First-principles data

formula	space group	case	theory	remark	result
trimethylsilylated α-cristobalite SiO2(101) (2.4 OSiMe3/nm², 2.4 OH/nm²)	-	surface C atom (bonded to 3 H, and to C of the adsorbate; 1.2 Å below the adsorbate-free surface's top heavy atom) beside reacted butanal (turned into C5H11O (with CH3 from the slab, on Si)), θ = 0.61 nm⁻²	PBEsol ΔSCF on r2SCAN+rVV10 geometries	its lab check passed, but had no case like this; one of several forms of this termination; other products may be lower	core-level C 1s binding energy (from the vacuum level of the adsorbate-free surface, calibrated to one measured line) 289.19 eV
diamond cubic Si	Fd-3m	Mo on Si's site, in its lowest form at each charge	r2SCAN	-	relaxation volume (charge -1, Fermi level at the valence band top) 3.9 Å³; relaxation volume (charge -1, Fermi level at the conduction band bottom) 6.7 Å³; slope of the formation energy with tensile biaxial strain in the (001) plane (charge -1, Fermi level at the valence band top, minimum over orientations) -44 meV/%; slope of the formation energy with tensile biaxial strain in the (001) plane (charge -1, Fermi level at the valence band top, maximum over orientations) -1 meV/%; slope of the formation energy with tensile strain under uniaxial stress along [110] (charge -1, Fermi level at the valence band top, minimum over orientations) -21 meV/%; slope of the formation energy with tensile strain under uniaxial stress along [110] (charge -1, Fermi level at the valence band top, maximum over orientations) 0 meV/%
glassy InGaZnO4	-	H atom (neighbours Zn at 1.74 Å (which has 3 O), In at 1.97 Å (4 O); nearest O at 2.68 and 2.78 Å) at an O vacancy holding one H (charge -1; as H on metal; the missing O was bonded to 1 In and 2 Zn; nearest metals Zn at 1.9 Å, In at 2.2 Å, Zn at 2.4 Å, Ga at 3.0 Å and Zn at 3.5 Å)	HSE06 on r2SCAN geometries	such values missed their lab check, which had only other elements; a learned potential made the glass; metals trap two of the electrons, and in HSE06 such forms are almost never as stable as charge +1	quadrupole coupling C_Q of ²H 0.059 MHz; field-gradient asymmetry η 0.08
reaction Ru(EtCp)2(g) + 2 CH3OH(g) + 15 O2(g) → Ru(s) + 16 CO2(g) + 13 H2(g)	-	-	rev-vdW-DF2	this method missed its lab check, putting depositions too far uphill	electronic reaction energy -57.50 eV; reaction free energy with each gas at 1 bar (200 °C) -65.29 eV; reaction free energy with each gas at 1 bar (300 °C) -66.50 eV; reaction free energy with each gas at 1 bar (400 °C) -67.75 eV
CHCCHCCH* fragmentation step giving CHCCH* + CHC* on an Mo(321) slab	-	-	rev-vdW-DF2	this method missed its lab check	activation barrier from the adsorbed reactant 0.81 eV
surface-fluorinated monoclinic HfO2(-111) (F coverage: 18.3 atoms/nm²)	-	etch step *HfF5 + *O + HF(g) + HF(g) → *HfF5-F + *O-H + HF(g) (HF splitting its H-F bond over HfF5 and O, with a second HF as the proton's relay), 1.31 nm² slab cell	rev-vdW-DF2//r2SCAN+rVV10	not checked against measurements; other bonds change too; the barrier may be largely the molecule's release from another site; the product isn't quite the equation's; the surface is metastable, as it has a lower form	reverse barrier (from an intermediate) 0.44 eV
SiOH* → OH* + Si* on W(110)	-	-	harmonic transition-state theory on optB88-vdW//rev-vdW-DF2	the same calculation in rev-vdW-DF2 missed its lab check on barriers	log10 of the forward rate constant in s⁻¹ (200 °C) 4.0; log10 of the forward rate constant in s⁻¹ (300 °C) 5.4; log10 of the forward rate constant in s⁻¹ (400 °C) 6.4; log10 of the backward rate constant in s⁻¹ (300 °C, per site at unit coverages) 5.0
surface site with coordination number 5 on α-AlF3(01-12)	-	ligand transfer F* + BCl3 → Cl* + BFCl2, which hands Cl to a top Al atom (originally bonded to 5 F), 1.92 nm² slab cell	r2SCAN+rVV10	not checked against measurements	adsorption energy before reaction (negative if bound) -1.08 eV; reaction energy (from the separated reactants to the adsorbed products, before desorption) -0.62 eV
antipolar orthorhombic (Pbca) ZrO2 with N on 6.25% of the anion sites and compensating vacancies on 3.12% of the O sites	-	stress-free, Zr32O58N4 cell	LDA	not checked against measurements	shortest edge of the pseudocubic cell 5.014 Å; middle edge of the pseudocubic cell 5.057 Å; longest edge of the pseudocubic cell 5.180 Å